First-principles data

We ran r2SCAN meta-GGA on Ti2SbS (R3m) and found that its σ_abs/V for a small spherical nanoparticle in water at λ = 400–700 nm is 14 μm²/μm³ and its σ_abs/V for a small spherical nanoparticle in water at λ = 700–1350 nm is 4.7 μm²/μm³.
When Cu3GaPd4 (I4/mmm, no. 139) is calculated with r2SCAN meta-GGA, the Pd-4d N(EF) per eV per Pd atom is 0.16, the Cu-3d N(EF) per eV per Cu atom is 0.13, the Ga-4s N(EF) per eV per Ga atom is 0.043 and the Ga-4p N(EF) per eV per Ga atom is 0.37.
We ran r2SCAN meta-GGA on Ba3In4Ge4 (Immm) and found that its average Bader volume of Ba is 28.5 Å^3, its average Bader volume of In is 27.2 Å^3 and its average Bader volume of Ge is 30.6 Å^3.
When Ag3Ga3In (P63/mmc, no. 194) is calculated with r2SCAN meta-GGA, the free-carrier plasma frequency is 6.55 eV, the √⟨v_F²⟩ is 8.92 ×10⁵ m/s, the interconnect figure of merit ρλ is 11.0 ×10⁻¹⁶ Ω m², the minimum unscreened plasma frequency is 5.98 eV, the max. plasma freq. is 7.56 eV and the ρλ product along the best axis is 8.30 ×10⁻¹⁶ Ω m².